{"compound": "ZrTi3V2Si6", "space_group": "Pm", "system": "neutral Si-on-Ti antisite (next to 8 Si and 4 Ti), 24-atom cell", "method": "HSE", "density of states within about 0.4 eV of the Fermi level [states/eV per atom]": 0.470}
{"compound": "ordered Zr0.8Ti0.2C", "space_group": "R-3m", "system": "neutral Ti-on-Zr antisite defect (site 1 of 2), 30-atom simulation cell", "method": "r²SCAN", "density of states within about 0.4 eV of the Fermi level [states/eV per atom]": 0.146}
{"compound": "Pt5Se6Te4", "space_group": "P-3m1", "method": "TM", "density of states within about 0.4 eV of the Fermi level [states/eV per atom]": 0.345}
{"compound": "AgAl", "space_group": "Fd-3m", "method": "AM05", "density of states within about 0.4 eV of the Fermi level [states/eV per atom]": 0.356}
{"compound": "NiAu4Cu3Sn4", "space_group": "Pmmm", "system": "neutral Sn-on-Cu antisite defect (site 3 of 3), 24-atom simulation cell", "method": "WC", "density of states within about 0.4 eV of the Fermi level [states/eV per atom]": 0.385}
{"compound": "MgLa2Pt3Zn4", "space_group": "C222", "system": "Al on the Zn site (site 1 of 3), site fraction 1/12", "method": "HSE", "density of states within about 0.4 eV of the Fermi level [states/eV per atom]": 0.447}
{"compound": "Si4C3Ge", "space_group": "Pmn2_1", "system": "P on the C site (site 1 of 3), site fraction 1/12", "method": "LDA", "density of states within about 0.4 eV of the Fermi level [states/eV per atom]": 0.145}
{"compound": "SrPt2Zn3", "space_group": "P6/mmm", "method": "AM05", "density of states within about 0.4 eV of the Fermi level [states/eV per atom]": 0.361}
{"compound": "Hf2FeCu", "space_group": "Fm-3m", "system": "neutral Cu vacancy defect, 32-atom simulation cell", "method": "r²SCAN", "density of states within about 0.4 eV of the Fermi level [states/eV per atom]": 0.694, "spin polarisation near the Fermi level [%]": -6.20, "net spin moment of the cell [μB]": 2.081, "largest spin moment on one atom [μB]": 1.621}
{"compound": "Ni8In2Bi", "space_group": "P4/mmm", "system": "neutral Ni-on-In antisite defect, 44-atom simulation cell", "method": "BEEF-vdW", "density of states within about 0.4 eV of the Fermi level [states/eV per atom]": 1.041, "spin polarisation near the Fermi level [%]": -17.21, "net spin moment of the cell [μB]": 4.197, "largest spin moment on one atom [μB]": 0.598}
{"compound": "PaP2", "space_group": "P4/nmm", "system": "neutral P vacancy defect (5-fold site), 24-atom simulation cell", "method": "HSE", "density of states within about 0.4 eV of the Fermi level [states/eV per atom]": 0.539}
{"compound": "Cu6InO8", "space_group": "Fm-3m", "method": "r2SCAN+D3(BJ)", "density of states within about 0.4 eV of the Fermi level [states/eV per atom]": 0.433}